With r²SCAN+rVV10, we obtain for Al substituting for Ti (Al_Ti) in C15 TiCo₂ (Fd3̄m, no. 227) (1 in 8) a ΔE_sub of 0.16 eV.